compound & space group & case & method & result \\
\hline
ordered Sn1.5Ge0.5SiN4 & #6 & biaxially strained by +2.4% in the (001) plane & DFT (PBEsol) & longest distance from Sn to its first shell of neighbours 2.120 Å; strain normal to the (001) plane -1.848 % \\
Ag3Zn3CdSn intermetallic & #25 & biaxially strained by -1.6% in the (100) plane & DFT (PBEsol) & longest distance from Sn to its first shell of neighbours 3.341 Å; strain normal to the (100) plane 3.346 % \\
Ni3Cu3Sn2 intermetallic & #6 & under uniaxial strain of -2% in the [001] direction & DFT (PBE) & longest distance from Sn to its first shell of neighbours 2.776 Å; mean transverse strain 0.653 % \\
potassium scandium tin oxide KScSn2O6 & #25 & biaxially strained by +0.75% in the (010) plane & DFT (PBE) & longest distance from Sn to its first shell of neighbours 2.129 Å; strain normal to the (010) plane -0.415 % \\